DFT results

| formula | symmetry | theory | result |
|---|---|---|---|
| K2CeSbSe4 | P2/m | r²SCAN+rVV10 | magnitude of the Ce spin magnetic moment with spin-orbit coupling 0.98 μB |
| orthorhombic Y3Si | Pnma | r²SCAN | shear modulus 36.6 GPa; elastic modulus (E) 90.7 GPa; Poisson's ratio ν 0.24; theoretical density 4.36 g/cm³; bulk modulus 57.2 GPa; elastic anisotropy (universal index) 0.26 |
| Cu3(SeO3)2Br2 | C2/m | r²SCAN+U+rVV10 | maximum sphere-projected spin moment 0.66 μB |
| orthorhombic Ta4V2Si5 | Ibam | r²SCAN | electric field gradient V_zz at V 4.66 ×10²¹ V/m²; V-site field-gradient asymmetry parameter 0.99; V quadrupolar coupling constant C_Q (absolute value) 5.86 MHz; highest ν_NQR(V) 1.12 MHz |